DFT results

1. atomic F adsorbed on bare Si0.5Ge0.5(100), with buckled dimers (p(2×2)), coverage 0.82 per nm²: rev-vdW-DF2//r2SCAN+rVV10 (remark: the same calculation in r2SCAN+rVV10 missed its lab check; one random arrangement of the alloy) adsorption energy (negative if bound) -5.39 eV, adsorption energy (against half a free F2 molecule) -4.21 eV